LAK predicts that Sr2CdBi2 in Cmc21 has a hole eff. mass (directional harmonic avg.) of 0.112 m0. GGA-PBEsol gives CaLuOP in R3̄m, #166 a hole eff. mass (directional harmonic avg.) of 1.721 m0, a shear modulus (VRH average) of 25.32 GPa, a modulus of elasticity (Hill average) of 66.68 GPa, an elastic constant C11 of 92.08 GPa and an elastic constant C12 of 51.32 GPa. r2SCAN meta-GGA gives CaSrMgMoO6 in F-43m (remark: doubtful) a hole eff. mass (directional harmonic avg.) of 1.338 m0. r2SCAN-L gives aluminum vanadium oxide (AlVO₄) in F4̄3m, #216 (remark: doubtful) a hole eff. mass (directional harmonic avg.) of 1.882 m0. r2SCAN meta-GGA predicts that lithium zirconium sulfide (Li₄ZrS₄) in I4̄2m, #121 has a hole eff. mass (directional harmonic avg.) of 1.642 m0. GGA-PBEsol gives BaIn2Se4 in I422 a hole eff. mass (directional harmonic avg.) of 0.895 m0, a shear modulus (VRH average) of 16.22 GPa, a modulus of elasticity (Hill average) of 40.83 GPa, an elastic constant C11 of 45.26 GPa, an elastic constant C12 of 15.57 GPa and an elastic constant C13 of 15.84 GPa. DFT-LDA predicts that ordered Rb₀.₆Na₀.₄I in Immm, #71 has a hole eff. mass (directional harmonic avg.) of 0.853 m0. GGA-PBEsol gives In2GaP3 in Cmc21 a hole eff. mass (directional harmonic avg.) of 0.182 m0, a shear modulus (VRH average) of 36.60 GPa, a modulus of elasticity (Hill average) of 93.76 GPa, a VRH Poisson's ratio of 0.281 and a Vickers hardness H_V from an empirical formula of 5.526 GPa. r2SCAN+rVV10 predicts that Br₂I₄MgTh in C2/m, #12 has a hole eff. mass (directional harmonic avg.) of 1.668 m0. r2SCAN meta-GGA predicts that Pb3ZnSTe3 in R3m (remark: doubtful: the gap is so narrow that the bands may be inverted) has a hole eff. mass (directional harmonic avg.) of 0.166 m0. r2SCAN+D3(BJ) gives Br₃ClCsMgRb in Imm2, #44 (remark: doubtful) a hole eff. mass (directional harmonic avg.) of 2.300 m0. GGA-PBEsol predicts that VMnAl₂ intermetallic in F4̄3m, #216 (remark: doubtful: the gap is so narrow that the bands may be inverted) has a hole eff. mass (directional harmonic avg.) of 0.544 m0. DFT-LDA predicts that gallium aluminum antimonide (Ga₆AlSb₇) in R3m, #160 (remark: doubtful: the gap is so narrow that the bands may be inverted) has a hole eff. mass (directional harmonic avg.) of 0.041 m0. r2SCAN meta-GGA predicts that Cd2SnSiP4 in I-4 has a hole eff. mass (directional harmonic avg.) of 0.319 m0. DFT-LDA predicts that GaNaP₂S₃Se₃ in P1, #1 has a hole eff. mass (directional harmonic avg.) of 1.134 m0. r2SCAN+rVV10 gives lithium strontium silver oxide (LiSr₂AgO₄) in P4/mmm, #123 (remark: doubtful) a hole eff. mass (directional harmonic avg.) of 1.681 m0. GGA-PBEsol gives SrMg2SbBi in P3m1 a hole eff. mass (directional harmonic avg.) of 0.159 m0, a shear modulus (VRH average) of 25.28 GPa, a modulus of elasticity (Hill average) of 62.21 GPa, an elastic constant C11 of 74.56 GPa and an elastic constant C12 of 24.47 GPa. GGA-PBEsol predicts that AsCdLuS in R3m, #160 has a hole eff. mass (directional harmonic avg.) of 1.171 m0, a shear modulus (VRH average) of 10.66 GPa, a modulus of elasticity (Hill average) of 29.93 GPa, an elastic constant C11 of 66.26 GPa and an elastic constant C12 of 41.00 GPa. DFT-LDA gives Sc4S4TeSe in Imm2 a hole eff. mass (directional harmonic avg.) of 2.316 m0. HLE17 predicts that GaGeIO₆ in P312, #149 has a hole eff. mass (directional harmonic avg.) of 0.650 m0. rev-vdW-DF2 gives ordered Zn₀.₂₅Cd₀.₅Hg₀.₂₅S in P4̄2m, #111 a hole eff. mass (directional harmonic avg.) of 0.212 m0, a highest zone-center phonon frequency of the computed cell of 287.5 cm^-1 and a formation energy referenced to the P4̄3m phases of Cd₃HgS₄ and Zn₃HgS₄ of 3.612 meV atom⁻¹. r2SCAN+rVV10+SOC gives ordered In₀.₅Ga₀.₅YN₂ in R3m, #160 a hole eff. mass (directional harmonic avg.) of 0.434 m0. TASK predicts that C₆K₂N₆RuZn in Fm3̄m, #225 has a hole eff. mass (directional harmonic avg.) of 2.025 m0. DFT-LDA predicts that ordered CaSe₀.₂₅Te₀.₇₅ in R3m, #160 has a hole eff. mass (directional harmonic avg.) of 1.950 m0. DFT-LDA gives Cd₂SiTe₄ in I4̄2m, #121 (remark: doubtful) a hole eff. mass (directional harmonic avg.) of 0.255 m0. vdW-DF-cx predicts that CaMg3H4As4 in P2 has a hole eff. mass (directional harmonic avg.) of 0.284 m0. r2SCAN meta-GGA predicts that potassium sodium selenide (KNaSe) in P4/nmm, #129 (remark: doubtful) has a hole eff. mass (directional harmonic avg.) of 1.422 m0. DFT-LDA gives Na2PbBr4 in Cmmm a hole eff. mass (directional harmonic avg.) of 1.268 m0. GGA-PBEsol gives Li2SnGeSe2S2 in Cm a hole eff. mass (directional harmonic avg.) of 0.447 m0, a shear modulus (VRH average) of 15.48 GPa, a modulus of elasticity (Hill average) of 38.90 GPa, a highest zone-center phonon frequency of the computed cell of 365.1 cm^-1, a VRH Poisson's ratio of 0.257 and an isotropic aggregate V_P of 3.413 km/s. r2SCAN meta-GGA gives InSTeY in R3m, #160 a hole eff. mass (directional harmonic avg.) of 0.321 m0. PBEsol+U gives ordered ZnS₀.₂Se₀.₆Te₀.₂ in R3m, #160 a hole eff. mass (directional harmonic avg.) of 0.304 m0. r2SCAN+D3(BJ) gives AlBiS₆Sb₂ in R3m, #160 a hole eff. mass (directional harmonic avg.) of 1.023 m0.